First-principles data

formula; symmetry; case; method; remark; result; experiment
InBiO2; R-3m; -; r2SCAN; doubtful; density of states within about 0.4 eV of the Fermi energy 0.185 states/eV per atom; -
Cu3NbS3Se; R3m; -; r2SCAN; -; "unit-cell edge length a 7.885 Å; c-axis length 9.410 Å"; -
Au7CuAl2; I4/mmm; (100) surface, 8.3 Å film; PBEsol; -; computed E_gap 0.00 eV; -
Sc5SbTe4; I4/m; -; r2SCAN; -; computed E_gap 0.00 eV; -
CsGeO6I; P312; neutral Li in an interstitial position, 27 atoms/cell; AM05; -; "computed width of the largest electronic gap close to E_F 2.122 eV; computed E_gap (HOMO-LUMO) 0.000 eV"; -
Ru2Co3; Immm; (110) facet, 8.4 Å thin film; LDA; -; work function Φ 5.30 eV; -
L12 CrPd3; -; neutral Cr antisite on the Pd site, chromium-rich, 32 atoms/cell; r2SCAN; -; E_f -0.12 eV; -
ZrTaSi; -; (001) film, thickness t ≈ 7 Å (ordered-cell indices); PBEsol; -; computed E_gap 0.00 eV; -
C49 HfSi2; Cmcm; Ga substituting for Si (next to 6 Hf and 2 Si), 2.78% Ga; PBEsol; -; density of states within about 0.4 eV of the Fermi energy 0.229 states/eV per atom; -
Pt3S2Se2Te2; Cm; -; PBEsol; -; "density of states within about 0.2 eV of the Fermi energy 0.301 states/eV per atom; Hill shear modulus 37.16 GPa; isotropic Young's modulus in the Voigt–Reuss–Hill (VRH) scheme 92.64 GPa; Poisson's ratio ν_H in the Hill approximation 0.246; isotropic aggregate V_P 3.405 km/s; polycrystalline shear wave velocity 1.975 km/s"; -
GeSbTe3; R-3; -; r²SCAN+D3(BJ); -; computed E_gap 0.37 eV; -
LaGd5PtMg2; Amm2; -; PET-OMat-S (machine-learned potential); -; heat of formation -0.29 eV atom⁻¹; -
Ga4Se3S; Pmc21; sheet, 2-layer; r²SCAN-L; doubtful; CBM depth below vacuum 3.82 eV; -
CsKMgSnS4; I222; -; LDA; doubtful: it includes the strain energy of another functional's geometry; heat of formation -1.13 eV atom⁻¹; -
A15 Nb3Ir; -; Sb on the Ir site, site fraction 1/8; r2SCAN; -; ΔE_sub 1.21 eV; -
HfAgCuIn; -; (110) film, around 14 angstroms thick, outermost silver swapped out for palladium; PBEsol; -; "average nearest-neighbour interatomic distance 2.670 Å; separation of the outermost nuclei along the surface normal 12.67 Å; distance from a substituent to the closest unsubstituted atom of the slab 2.528 Å"; -
Au6AgIn3; P21/m; neutral vacancy on the In sublattice (next to 1 Ag and 8 Au), 40 atoms/cell; PBEsol; -; density of states within about 0.4 eV of the Fermi energy 0.328 states/eV per atom; -
Y3Al; Pm-3m; (111) facet, 5.4 Å thin film; r2SCAN; doubtful; density of states within about 0.2 eV of the Fermi energy 1.484 states/eV per atom; -
Ta2V3Ni; R-3m; Mn on the Ta site, site fraction 1/8; PBEsol; -; ΔE_sub 1.02 eV; -
Pb6S2TeSe3; Cm; -; MACE-MPA-0 (machine-learned potential); -; volume 30.1 Å³/atom; -
Sc2SbBi; Pbcm; -; PBEsol; -; lowest q = 0 optical phonon frequency ν_opt (minus sign if imaginary) 56.57 cm^-1; -
Sr4O2TeSe; Amm2; -; r2SCAN; -; volume 27.1 Å³/atom; -
V3W; Fm-3m; (110) facet, 10.6 Å thin film; HISS; -; work function Φ 5.03 eV; -
CuSiO3; Pmma; Au substituting for Cu, 1 in 6; r²SCAN+rVV10; not the ground state; "unit-cell edge length a 8.752 Å; b 2.867 Å; c-axis length 4.619 Å; avg. dopant–NN distance (4 neighbors) 2.084 Å; volume change per atom 3.393 %"; -
K5LiSb2; R-3m; (10-10) surface, 5.1 Å film; HISS; doubtful: it includes the strain energy of another functional's geometry; surface energy σ 0.24 J m⁻²; -
BaSrAg2Zn2; P-3m1; neutral Sr vacancy, 24-atom cell; HSE06; -; density of states within about 0.4 eV of the Fermi energy 0.555 states/eV per atom; -
triclinic thallium antimony sulfide; -; (100) facet, 8.6 Å thin film; sX-LDA; -; computed E_g^dir 1.593 eV; bulk TlSbS2 (P-1): smallest direct gap = 1.69 eV (300 K, reflectivity)
Ba2IrO4; I4/mmm; K substituting for Ba, 1 in 10; MACE-MPA-0 (machine-learned potential); -; ΔE_sub 2.34 eV; -
IGZO (InGaZnO4); R3m; B on the Ga site, site fraction 1/4; PBEsol; -; ΔE_sub 1.01 eV; -
HfTi2O6; Cm; -; r2SCAN; -; "computed width of the largest electronic gap close to E_F 2.768 eV; computed E_gap (HOMO-LUMO) 2.768 eV"; -
Sr2Pd4PSb3; P-4m2; Te on the P site, site fraction 1/4; r2SCAN; -; density of states within about 0.4 eV of the Fermi energy 0.453 states/eV per atom; -
HfTe4; P4/mcc; (110) facet, 9.2 Å thin film; WC; doubtful: it includes the strain energy of another functional's geometry; surface energy σ 0.21 J m⁻²; -